Computed values

Within r2SCAN, La2YInO6 (P21/c) is found to have an elastic tensor component C46 of 4.4 GPa.
Within r2SCAN, ZrCuSn2 (P4/nmm, tetragonal) is found to have an elastic tensor component C11 of 161 GPa, an elastic tensor component C12 of 75.3 GPa, an elastic tensor component C13 of 74.8 GPa, an elastic tensor component C33 of 139 GPa, an elastic tensor component C44 of 46.2 GPa and an elastic tensor component C66 of 67.8 GPa.
Ta3Be2 (P4/mbm, tetragonal) was studied in r2SCAN, where its elastic tensor component C11 equals 340 GPa, its elastic tensor component C12 equals 88.7 GPa, its elastic tensor component C13 equals 150 GPa, its elastic tensor component C33 equals 298 GPa, its elastic tensor component C44 equals 134 GPa and its elastic tensor component C66 equals 128 GPa.
PbC12N4H10Cl2 (P-1) was studied in r2SCAN+rVV10, where its elastic tensor component C45 equals -6.5 GPa, its elastic tensor component C46 equals 5.3 GPa and its elastic tensor component C56 equals -1.0 GPa.
Within r2SCAN+rVV10, cubic antiperovskite Ba3AsN is found to have an elastic tensor component C11 of 97.3 GPa, an elastic tensor component C12 of 18.0 GPa and an elastic tensor component C44 of 24.8 GPa.
Within r2SCAN, Nb3Al3C (Fd-3m) is found to have an elastic tensor component C11 of 360 GPa, an elastic tensor component C12 of 101 GPa and an elastic tensor component C44 of 113 GPa.
Co6O5F7 (P1) was studied in r2SCAN+U, where its elastic tensor component C44 equals 56.6 GPa, its elastic tensor component C55 equals 72.8 GPa, its elastic tensor component C66 equals 83.4 GPa, its elastic tensor component C14 equals 12.0 GPa, its elastic tensor component C15 equals -15.5 GPa and its elastic tensor component C16 equals 12.5 GPa.
Within r2SCAN, MgZrCu2 (Fm-3m, cubic) is found to have an elastic tensor component C11 of 160 GPa, an elastic tensor component C12 of 84.7 GPa and an elastic tensor component C44 of 68.0 GPa.
InGaTeO6 (P-31c, trigonal) was studied in r2SCAN, where its elastic tensor component C11 equals 327 GPa, its elastic tensor component C12 equals 149 GPa, its elastic tensor component C13 equals 111 GPa, its elastic tensor component C33 equals 222 GPa, its elastic tensor component C44 equals 82.7 GPa and its elastic tensor component C15 equals 9.0 GPa.
Sr2Ni3Zn2 (C2/m, monoclinic) was studied in r2SCAN, where its elastic tensor component C46 equals 7.3 GPa.
Ge2SbO6 (C2/c, monoclinic) was studied in r2SCAN, where its elastic tensor component C46 equals -8.9 GPa.
C20H14MnO10 (P-1, triclinic) was studied in r2SCAN+rVV10, where its elastic tensor component C11 equals 39.1 GPa, its elastic tensor component C12 equals 14.0 GPa, its elastic tensor component C13 equals 17.9 GPa, its elastic tensor component C22 equals 31.3 GPa, its elastic tensor component C23 equals 6.5 GPa and its elastic tensor component C33 equals 72.5 GPa.